Calculated properties

tetragonal MnZnSe₂ (#115) was studied in optB86b-vdW (remark: not the ground state), where its volume per atom equals 22.9 Å3/atom.